Task: estimate the HSE06 result for a neutral vacancy on the hafnium sublattice (9-fold site) in Hf2TaMoSi2 (Pmn2_1) (vs. pure elements, 24 atoms/cell) (remark: doubtful: it includes the strain energy of another functional's geometry).
Answer: defect formation enthalpy ΔHf 5.50 eV

Q: What does mBEEF give for a neutral Se vacancy (site 4 of 7) in Sn2Pt3S3Se7 (P3m1) (45-atom cell, from the pure elements) (remark: doubtful: it includes the strain energy of another functional's geometry)?
A: The defect formation enthalpy ΔHf is 1.77 eV.

Task: estimate the r2SCAN result for neutral indium on the phosphorus site (site 1 of 2) in In2Ga2P3As (Amm2) (vs. pure elements, 32 atoms/cell).
Answer: defect formation enthalpy ΔHf 2.60 eV

Task: estimate the r2SCAN result for a neutral vacancy on the palladium sublattice in L10 PdCd (32-atom host supercell, Pd-rich regime).
Answer: defect formation enthalpy ΔHf 1.20 eV

Task: estimate the PBEsol result for a neutral vacancy on the nitrogen sublattice in ordered Sc1.5Al0.5N (P6_3/mmc) (vs. pure elements, 48 atoms/cell).
Answer: defect formation enthalpy ΔHf 4.65 eV

Task: estimate the r2SCAN result for a neutral Te vacancy (site 1 of 3) in Ti2MnTe6 (P-3m1) (36-atom cell, from the pure elements) (remark: doubtful: it includes the strain energy of another functional's geometry).
Answer: defect formation enthalpy ΔHf 0.71 eV

Q: What does PBEsol give for a neutral P-on-Ga antisite (site 3 of 4) in InGa7P7As (Cm) (32-atom cell, from the pure elements)?
A: The defect formation enthalpy ΔHf is 2.54 eV.

Q: What does HSE06 give for the neutral platinum self-interstitial in PtPbAsO6 (P312) (vs. pure elements, 27 atoms/cell) (remark: doubtful: it includes the strain energy of another functional's geometry)?
A: The defect formation enthalpy ΔHf is 1.65 eV.

Q: What does LDA give for a neutral vacancy on the germanium sublattice in ordered Ge0.5Si0.5C (R3m) (vs. pure elements, 28 atoms/cell) (remark: doubtful: it includes the strain energy of another functional's geometry)?
A: The defect formation enthalpy ΔHf is 4.68 eV.

Q: What does r2SCAN+D4 give for a neutral Br vacancy in Cu2TeBr6 (R-3) (36-atom cell, from the pure elements)?
A: The defect formation enthalpy ΔHf is 1.70 eV.

Task: estimate the HSE06 result for the neutral carbon interstitial in La8Ge5As (I-4) (vs. pure elements, 28 atoms/cell) (remark: doubtful: it includes the strain energy of another functional's geometry).
Answer: defect formation enthalpy ΔHf 1.54 eV

Task: estimate the HSE06 result for a neutral Cd vacancy in Mg2CdZn5O8 (P3m1) (64-atom cell, from the pure elements) (remark: doubtful: it includes the strain energy of another functional's geometry).
Answer: defect formation enthalpy ΔHf 5.04 eV

Q: What does MACE-MPA-0 (machine-learned potential) give for a neutral vacancy on the rhodium sublattice (4-fold site) in MnRh6SiAs3 (P-6m2) (vs. pure elements, 33 atoms/cell)?
A: The defect formation enthalpy ΔHf is 1.38 eV.

Q: What does HSE06 give for a neutral Co vacancy in LaCoC (P42/mmc) (24-atom cell, from the pure elements) (remark: doubtful: it includes the strain energy of another functional's geometry)?
A: The defect formation enthalpy ΔHf is 1.37 eV.

Task: estimate the MACE-MPA-0 (machine-learned potential) result for a neutral vacancy on the vanadium sublattice (12-fold site) in TiVCSi (Pmm2) (vs. pure elements, 32 atoms/cell).
Answer: defect formation enthalpy ΔHf 1.77 eV

Q: What does r2SCAN give for a neutral vacancy on the silicon sublattice in Ca3Ni4Si4 (I-43m) (vs. pure elements, 33 atoms/cell)?
A: The defect formation enthalpy ΔHf is 1.50 eV.